Calculated properties

AlCu2, (001) slab, thickness ≈ 11 Å
functional: PBEsol
lattice constant a: 3.643 Å
lattice constant b: 3.643 Å
mean distance to the nearest neighbour: 2.544 Å
height between the outermost atoms: 9.209 Å